{"formula": "NiIrSn", "sg": "P6_3/mmc", "xc": "DFT (r2SCAN)", "shear modulus G [GPa]": 67, "elastic modulus [GPa]": 182}
{"formula": "Ti9Mo3Al4", "sg": "Pmm2", "xc": "DFT (r2SCAN)", "shear modulus G [GPa]": 56, "elastic modulus [GPa]": 148}
{"formula": "NaMn2PtAs", "sg": "P4/nmm", "xc": "DFT (r2SCAN)", "shear modulus G [GPa]": 33, "elastic modulus [GPa]": 82}
{"formula": "NaRu2O4", "sg": "Pnma", "xc": "DFT (r2SCAN)", "shear modulus G [GPa]": 70, "elastic modulus [GPa]": 186}
{"formula": "LaCu2O4", "sg": "C2/c", "xc": "DFT (r2SCAN)", "shear modulus G [GPa]": 52, "elastic modulus [GPa]": 140}
{"formula": "Mn2FeGa", "sg": "I4/mmm", "xc": "DFT (r2SCAN)", "shear modulus G [GPa]": 52, "elastic modulus [GPa]": 134}
{"formula": "Hg3Cd4Te6I2", "sg": "Cm", "xc": "r2SCAN+rVV10", "shear modulus G [GPa]": 9, "elastic modulus [GPa]": 25}
{"formula": "nevskite (bismuth monoselenide)", "xc": "r2SCAN+rVV10", "shear modulus G [GPa]": 19, "elastic modulus [GPa]": 48}
{"formula": "HfCoSn", "sg": "P-62m", "xc": "DFT (r2SCAN)", "shear modulus G [GPa]": 80, "elastic modulus [GPa]": 204}
{"formula": "Li3Mn8O16", "sg": "Pm", "xc": "r2SCAN+U", "shear modulus G [GPa]": 62, "elastic modulus [GPa]": 161}
{"formula": "MnCr2O8", "sg": "P-3", "xc": "r2SCAN+U+rVV10", "shear modulus G [GPa]": 28, "elastic modulus [GPa]": 65}
{"formula": "Mn5Pd4Ga3", "sg": "P4/mmm", "xc": "DFT (r2SCAN)", "shear modulus G [GPa]": 56, "elastic modulus [GPa]": 145}